| formula | space group | system | theory | highest power factor over relaxation time (300 K) [×10¹⁰ W/(m K² s)] | highest power factor over relaxation time (600 K) [×10¹⁰ W/(m K² s)] | highest power factor over relaxation time (900 K) [×10¹⁰ W/(m K² s)] |
|---|---|---|---|---|---|---|
| Ca₂Ga₂O₅ | Ima2 | positive charge carriers (holes) | HSE06+SOC | 12 | 23 | 33 |